First-principles data

## NiPdGaAl (F-43m)
SevenNet-l3i5 (machine-learned potential) results
lowest optical phonon at the zone centre (negative if imaginary): 115.4 cm⁻¹

## Sr2PtSe (#166)
PET-OMat-S+D3(BJ) (machine-learned potential) results
remark: without LO-TO splitting
highest zone-center phonon: 167 cm⁻¹

## Ta2Nb2VN5 (#156)
DFT-PBEsol results
remark: without LO-TO splitting
highest zone-center phonon: 636 cm⁻¹

## SrYAgSe3 (#63)
DFT-HSE06 results
theoretical band gap: 2.22 eV

## InGa3Te3Se (#156)
HSE06+D3 results
remark: without LO-TO splitting
highest zone-center phonon: 289 cm⁻¹

## AlGe (#2)
optB86b-vdW results
remark: doubtful: it includes the strain energy of another functional's geometry
formation energy: 0.03 eV per atom

## RbNa2YCl6 (R3)
DFT-PBEsol results
electron effective mass: 4.33 electron masses

## Rb5CuSbAs (#160)
DFT-HSE06 results
lowest optical phonon at the zone centre (negative if imaginary): 35.74 cm⁻¹

## SrCa2Ga4 (#71)
MS-PBEl results
volume: 27.0 Å³ per atom

## In6P2AsSb3 (#156)
DFT-r2SCAN results
density: 5.347 g/cm³
mean distance to the nearest neighbour: 2.673 Å
lattice constant a: 4.431 Å
lattice constant c: 21.76 Å
mean distance from the In site to its 4 nearest neighbours: 2.718 Å

## HfTiGe2O8 (#82), at p = 4 GPa
DFT-HSE06 results
theoretical smallest direct gap: 4.409 eV

## aluminum monotelluride (#194)
r2SCAN+D3(BJ) results
density of states within about 0.2 eV of the Fermi level: 0.223 states/eV per atom
mean Fermi velocity: 6.014 10⁵ m/s
energy relative to the R3m structure: 324.2 meV/atom

## Li3AlP2 (#72)
DFT-PBEsol results
formation energy: -0.68 eV per atom

## MoIrPt (#107)
PET-OMAD-S (machine-learned potential) results
bulk modulus: 288 GPa

## Hf2ZrVN4 (#47), in the Hf2ZrTiN4 lattice
DFT-PBEsol results
magnetic moment: 0.15 μB per atom

## titanium monoxide (#189), (0001) biaxial strain, ε = +3%
PET-OMat-S (machine-learned potential) results
energy relative to the unstrained cell: 24.45 meV/atom
mean in-plane stress, positive in tension: 11.84 GPa